Computed values

Task: estimate the DFT-HSE06 result for a sheet of Bi5Sb3S6Se6 (remark: doubtful: it includes the strain energy of another functional's geometry).
Answer: enthalpy of mixing from the two-dimensional end members Bi4S3Se3 and Sb4S3Se3 of the same structure type 3.798 meV atom⁻¹

Q: What does DFT (LDA) give for an ultrathin sheet of Bi3Sb5S6Se6 (remark: doubtful: it includes the strain energy of another functional's geometry)?
A: The enthalpy of mixing from the two-dimensional end members Bi4S3Se3 and Sb4S3Se3 of the same structure type is -6.555 meV atom⁻¹.

Task: estimate the rVV10 result for an ultrathin sheet of BiSb7S6Se6.
Answer: enthalpy of mixing from the two-dimensional end members Bi4S3Se3 and Sb4S3Se3 of the same structure type -2.027 meV atom⁻¹